| Formula | Space group | Case | Method | Remark | Result |
|---|---|---|---|---|---|
| monoclinic HfO2 | P2_1/c, No. 14 | Tc substituting for Hf, charge +1, spin 1, about C1 symmetry, nucleus: O with 1 Tc at 1.99 Å and 2 Hf at 2.09 Å, 1.99 Å from the atom with the most spin | r2SCAN on HSE06 geometries | - | C<sub>Q</sub>(¹⁷O) -3.99 MHz; spin density integrated over the atom's Voronoi cell 0.039 electrons |
| LiNbO3-type lithium tantalate | - | Fe<sub>i</sub> center | HSE06 | a lower state may be missing; less sure for a partly filled d or f shell; the host's gap is unsure; the guest may have taken a host atom's site; this method missed its lab check | E(3+/5+) - E<sub>VBM</sub> 0.80 eV; E<sub>CBM</sub> - E(3+/5+) 4.63 eV; E(2+/3+) - E<sub>VBM</sub> 3.07 eV; E<sub>CBM</sub> - E(2+/3+) 2.36 eV; E(+/2+) - E<sub>VBM</sub> 4.97 eV; E<sub>CBM</sub> - E(+/2+) 0.46 eV |
| H-passivated 4H-SiC(0001), one H per surface Si, after H→Cl exchange of 6.1 atoms per nm² | - | removal of one surface atom as SiCl4(g), 0.98 nm^2 surface supercell | RPBE//r2SCAN+rVV10 | not checked against measurements; an upper bound; on the hexagonally stacked one of this polytype's two terraces | E<sub>removal</sub> (easiest site found, any ligands from the surface) 6.85 eV |
| amorphous Ga-Zn-O with Ga:Zn = 2:1 | - | O atom (bonded to 2 Ga and 1 Zn at 1.83 to 1.95 Å) (the 2nd highest in coupling of 4 such), quenched, defect-free, sample ID 6 | LAK on r2SCAN geometries | such values missed their lab check; a learned potential made the glass | ¹⁷O quadrupolar coupling constant C_Q 5.06 MHz |
| Si (Fd-3m) with S on 0.781% of the Si sites (3.9×10²⁰ cm⁻³) | - | periodic array of neutral dopants, at the undoped r2SCAN lattice, no spin-orbit coupling | LAK on r2SCAN geometries | not checked against measurements; its carriers are neither clearly free nor bound | theoretical average in-gap impurity band energy relative to the VBM 1.00 eV; theoretical low-energy edge of the impurity band in the forbidden gap, measured from the VB top 0.70 eV; theoretical in-gap impurity band top (VBM = 0) 1.10 eV; occupancy of the in-gap impurity band 96 %; dopant (S) contribution to the in-gap defect band 14 %; percentage of the dopant-induced band in the gap residing on the atoms next to sulfur 36 % |
| adsorbate-free Cu (111) facet | - | surface Cu atom (bonded to 9 Cu, and to Al of the adsorbate; 0.1 Å below the adsorbate-free surface's top heavy atom) beside intact adsorbed AlMeCl2, coverage = 1.14/nm2 | r2SCAN ΔSCF on r2SCAN+rVV10 geometries | its lab check passed, but had no case like this | Cu 2p3/2 core-level binding energy relative to E<sub>F</sub> (calibrated against one experimental peak) 932.94 eV; copper 2p3/2 core-electron binding energy shift (ΔCEBE) from the same level in the substrate 0.14 eV; initial-state part of BE(Cu 2p3/2) − BE(substrate Cu 2p3/2) 0.18 eV; Cu 2p3/2 final-state shift vs. the substrate line -0.04 eV |
| diamond cubic Si | Fd-3m | Pt on Si's site next to Zn on Si's site, charge -1, spin 1/2, about Cs symmetry, nucleus: Si with 3 Si at 2.33 to 2.35 Å and 1 Zn at 2.35 Å, 3.9 Å from the atom with the most spin | DD-PBE0 on HSE06 geometries | sensitive to the k-mesh; rough, as it's sensitive to the k-mesh; the isotropic part lacks core polarization | isotropic part of the ²⁹Si hyperfine tensor -51.5 MHz; ²⁹Si dipolar hyperfine coupling T (A∥ = a<sub>iso</sub> + 2T) -7.45 MHz |
| reaction Ru(EtCp)2* → Ru(EtCp)* + (EtCp)* on Ru(10-15) precovered with 5.9 O per nm² | - | cell cross-section 1.69 nm^2 | r2SCAN+rVV10//rev-vdW-DF2 | the same calculation in rev-vdW-DF2 missed its lab check on clean surfaces' barriers; the layer rearranges into a higher form than its reference, and a lower one may exist; the search may have missed a lower arrangement of the layer | transition-state level on the energy profile, with the gas-phase reactant as zero -1.80 eV; ΔE<sub>a</sub>,app (covered − clean), with gas-phase reference states 1.77 eV |
| mixed H/Br-terminated Ge(100)-(2×1), made from the one-H-per-dimer-atom surface by replacing 3.1 H per nm² with Br | - | 1.28 nm^2 surface supercell | r2SCAN+rVV10 | this method missed its lab check on level shifts | vacuum level shift relative to the unmodified surface, referenced to the electrostatic potential deep in the slab 0.93 eV |
| polar o-Hf<sub>0.5</sub>Zr<sub>0.5</sub>O<sub>2</sub> with 12.5% of the cations replaced by Y and 3.12% of the O sites left vacant as compensation | - | polar-phase (001) in-plane lattice, ε<sub>∥</sub> = 0%, this phase in its lowest-energy epitaxial orientation, single quasirandom Hf<sub>14</sub>Zr<sub>14</sub>Y<sub>4</sub>O<sub>62</sub> supercell | r2SCAN+rVV10 | - | effective CN of Y 6.8; mean interatomic distance from Y to its bonded neighbors 2.287 Å; effective CN of Hf 6.5; mean interatomic distance from Hf to its bonded neighbors 2.121 Å; effective CN of Zr 6.6; mean interatomic distance from Zr to its bonded neighbors 2.143 Å |
| monoclinic zirconia | P2<sub>1</sub>/c | Co<sub>Zr</sub> center, charge +1, spin 2, about C1 symmetry, nucleus: Zr with 7 O at 2.04 to 2.28 Å, 3.15 Å from the atom with the most spin | HSE06 | hardly checked against measurements for such a metal; a lower, rearranged state exists; the ground state is unsure; the isotropic part is numerically unsure by about 3 MHz; the isotropic part lacks core polarization | a<sub>iso</sub>(⁹¹Zr) -2.86 MHz |
| Pca2₁ HfO<sub>2</sub> with Sr on 3.12% and W on 3.12% of the cation sites | - | zero stress, one Hf<sub>30</sub>SrWO<sub>64</sub> special quasirandom structure (SQS) | r2SCAN+rVV10 | not checked against measurements | one third of the trace of the optical dielectric tensor 4.78 |
| non-crystalline In–Ga–Zn oxide with [In]:[Ga]:[Zn] = 1:4:1 | - | Ga atom (with a share of the trapped electrons; neighbours O at 1.88, 1.90 and 1.91 Å; nearest metal Ga at 2.44 Å; 2.62 Å from the defect) at an O vacancy holding one H (charge -1; as H on metal; the missing O was bonded to 1 In, 2 Ga and 1 Zn; nearest metals Ga at 1.7 Å, Zn at 2.1 Å, In at 2.3 Å, Ga at 2.6 Å and Ga at 3.4 Å) | r2SCAN ΔSCF | not checked against measurements; a learned potential made the glass; metals trap two of the electrons, and in HSE06 such forms are almost never as stable as charge +1; includes a lasting rearrangement of the glass; without the cell's charged background, about 0.2 eV higher per unit of positive charge | Ga 2p BE shift vs. mean Ga BE of the defect-free film -0.32 eV |
| hydroxylated wurtzite ZnO(0001), with 5.6 bridging OH per nm² | - | ordered monolayer of the silanetriol C10H7F17O3Si (O-H* + R-Si(OH)3 → O-Si(OH)2R* + H2O, R = 1H,1H,2H,2H-perfluorodecyl), 2-molecule cell, 2.22 molecules/nm² | r2SCAN+rVV10 on rev-vdW-DF2 geometries | not checked against measurements; the polar slab has an unscreened field; the silanes aren't cross-linked; protons moved, so the layer isn't quite the equation's product; includes a rearrangement of the surface | average reaction energy per adsorbate (uncoated surface and gas as reference, negative = favourable) -2.26 eV |
| β-gallium oxide | C2/m | S<sub>O</sub>-Ga<sub>i</sub>, charge +3, on the Ga site with 4 O at 1.84 to 1.87 Å and the O site with 3 Ga at 1.84 to 1.94 Å, atom: O with 4 Ga at 1.90 to 2.15 Å, 1.9 Å from the defect | PBEsol ΔSCF on r2SCAN geometries | such values missed their lab check | O 1s core-level shift relative to the same site in the perfect crystal 1.75 eV; O 1s core-level binding energy shift relative to the average over O sites in the perfect crystal 1.53 eV |
| gaseous SnMe3Br | - | name: bromotrimethyltin | binary-encounter-Bethe (BEB) theory on G0W0 levels//ωB97X-D3(BJ) | not checked against measurements | electron collisional ionisation rate coefficient in a Maxwellian plasma with kT_e = 2 eV 5.5e-16 m³/s; electron collisional ionisation rate coefficient in a Maxwellian plasma with kT_e = 3 eV 4.5e-15 m³/s; electron collisional ionisation rate coefficient in a Maxwellian plasma with kT_e = 5 eV 2.8e-14 m³/s; electron collisional ionisation rate coefficient in a Maxwellian plasma with kT_e = 10 eV 1.4e-13 m³/s |
| adsorbate-free Pt (111) facet | - | C atom (in C2H5Zn; bonded to 2 H, C and Zn) of the adsorbed product of the step ZnEt2 → ZnEt* + Et*, coverage = 0.94/nm2 | PBEsol ΔSCF on r2SCAN+rVV10 geometries | its lab check passed, but had no case like this; the program warned about the relaxation's electronic state; the product may have lower forms | C 1s core-level binding energy relative to E<sub>F</sub> (calibrated against one experimental peak) 282.85 eV |
| Si DB backed by three Si atoms near the Si(001)/HfSiO<sub>4</sub> interface | - | 0.5 Å into the Si from interface 2, the lower (001) face of Si against HfSiO4, total charge 0, reaction: Si-H + H′2 → Si-H′ + HH′ | HISS | one path at one site in one model; the same calculation in HSE06 missed its lab check | forward reaction barrier 2.64 eV; reverse energy barrier 2.67 eV; energy of the final state relative to the initial state -0.03 eV |
| HfSiO4 | I41/amd | P on Si's site next to Ti on Hf's site, charge 0, spin 1/2, about C2v symmetry, nucleus: O with 1 Si at 1.63 Å, 1 Ti at 2.09 Å and 1 Hf at 2.21 Å, 2.09 Å from the atom with the most spin, mean of 2 alike | DD-PBE0 on HSE06 geometries | - | ¹⁷O hyperfine coupling (A<sub>xx</sub> + A<sub>yy</sub> + A<sub>zz</sub>)/3 5.36 MHz; uniaxial hyperfine constant b of the oxygen-17 nucleus (A∥ = a + 2b) -1.24 MHz; spin density integrated over the atom's Voronoi cell 0.014 electrons |
| hexagonal La2O3 | P-3m1 | Zr on La's site next to interstitial O, charge +2, spin 1/2, about C1 symmetry, nucleus: O with 4 La at 2.36 to 2.45 Å, 3.78 Å from the atom with the most spin | HSE06 | - | principal component of A(¹⁷O) with the smallest absolute value 0.14 MHz; ¹⁷O principal hyperfine coupling constant (middle by magnitude) 0.21 MHz; ¹⁷O principal hyperfine coupling constant (largest in magnitude) -11.2 MHz; core-polarization contribution to the ¹⁷O isotropic hyperfine coupling constant 3.15 MHz |
| 2H-tungsten diselenide | P6<sub>3</sub>/mmc | N<sub>Se</sub>-V<sub>Se</sub>, 2H phase, experimental lattice constants, charge state +1, C_3v symmetry | RPBE | - | average distance between the defect N atom and 3 neighboring W atoms 1.957 Å |
| CH<sub>4</sub> on Al/Ir-terminated IrAl(110) with 7.8 preadsorbed CH<sub>3</sub> per nm² | - | cell cross-section 1.02 nm^2 | rev-vdW-DF2 | - | q<sub>Bader</sub>(ads) 0.00 e; adsorption-induced work function change -0.01 eV; maximum harmonic vibrational wavenumber of the adsorbate 3060 1/cm |
| SiH<sub>2</sub>I<sub>2</sub> adsorbed on Si-terminated PtSi(011) (axes b < a < c) carrying 5.1 preadsorbed F per nm² | - | cell cross-section 1.58 nm^2 | r2SCAN+rVV10//rev-vdW-DF2 | the same calculation in rev-vdW-DF2 missed its lab check on clean surfaces; it may split as it lands | surface binding energy of the adsorbate, E<sub>b</sub> (negative if bound) -0.54 eV |
| gas-phase ligand exchange via proton transfer RuCl₄ + (CH₃)₃CNH₂ → Ru((CH₃)₃CNH)Cl₃ + HCl | - | - | ωB97X-D3(BJ) | a ground state's spin is unsure | activation entropy at 298 K and 1 bar relative to the separated reactants on the singlet surface -180.4 J/(mol K); vibrational zero-point component of Δ‡H on the singlet PES referenced to the separated reactants -5.6 kJ mol⁻¹ |